Simulation summary

copper rhodium oxide (CuRh₃O₆) (space group Cmmm, No. 65) by r2SCAN → formation energy -0.83 eV atom⁻¹